Calculated properties

According to r²SCAN, Sc8Si3Te4Se [R-3m] has a Re εr at 633 nm wavelength of 3.9 and an imaginary part of the dielectric function at 633 nm of 14.
According to r²SCAN, NiRh4Pt4 [I4/mmm] has a Re εr at 633 nm wavelength of -26 and an imaginary part of the dielectric function at 633 nm of 28.
At the r²SCAN level, rhombohedral Zn₁₆IrLa₂ [R3m, No. 160] shows a Re εr at 633 nm wavelength of -6.9 and an imaginary part of the dielectric function at 633 nm of 25.
According to r²SCAN, Ta5W [C2/m] has a Re εr at 633 nm wavelength of -1.1 and an imaginary part of the dielectric function at 633 nm of 12.
According to r²SCAN, Ca2Pt2InGa3 [Cm] has a Re εr at 633 nm wavelength of -2.3 and an imaginary part of the dielectric function at 633 nm of 15.
According to r²SCAN, rhombohedral Zn₄Pt₂Ni [R3̄m, No. 166] has a Re εr at 633 nm wavelength of -12 and an imaginary part of the dielectric function at 633 nm of 15.
At the r²SCAN level, Pt2CuSn4 [R-3m] shows a Re εr at 633 nm wavelength of -7.3 and an imaginary part of the dielectric function at 633 nm of 15.
At the r²SCAN level, Ti3CuO [Cmcm] shows a Re εr at 633 nm wavelength of -1.7 and an imaginary part of the dielectric function at 633 nm of 22.
According to r²SCAN, orthorhombic Ni₅Co [Cmmm, No. 65] has a Re εr at 633 nm wavelength of -12 and an imaginary part of the dielectric function at 633 nm of 24.
According to r2SCAN+rVV10, AgIn3Bi [P21/m] has a Re εr at 633 nm wavelength of -27 and an imaginary part of the dielectric function at 633 nm of 28.
According to r²SCAN, ScNi4Ag [F-43m] has a Re εr at 633 nm wavelength of -12 and an imaginary part of the dielectric function at 633 nm of 20.
At the r²SCAN level, Pd6Pt2Al [P42/mnm] shows a Re εr at 633 nm wavelength of -15 and an imaginary part of the dielectric function at 633 nm of 19.
At the r²SCAN level, orthorhombic InRhSc [Cmcm, No. 63] shows a Re εr at 633 nm wavelength of -1.8 and an imaginary part of the dielectric function at 633 nm of 19.
According to r2SCAN+rVV10, rhombohedral Zr₅P₂Se₄ [R3̄m, No. 166] has a Re εr at 633 nm wavelength of 2.9 and an imaginary part of the dielectric function at 633 nm of 19.
According to r²SCAN, tetragonal Au₂AgY₃ [P4/mmm, No. 123] has a Re εr at 633 nm wavelength of -3.9 and an imaginary part of the dielectric function at 633 nm of 5.6.
At the r²SCAN level, hexagonal Ni₃Y₂Si [P6₃/mmc, No. 194] shows a Re εr at 633 nm wavelength of 2.1 and an imaginary part of the dielectric function at 633 nm of 21.